Crystal  Space group  Theory  DOS at the Fermi level [per eV per atom]
YMg14Ga  P-6m2, No. 187  r2SCAN  0.47
ScMgPdZn  F-43m, No. 216  r2SCAN  0.52
In2BiSe  I41/amd, No. 141  r2SCAN+rVV10  0.28
RhPd2AuIn4  R-3m, No. 166  r2SCAN  0.43